Calculated properties

compound, symmetry, case, theory, electron affinity [eV]
CdHgSeTe, R3m, "(11-20) slab, 6.8 Å film", DFT (PBE), 4.2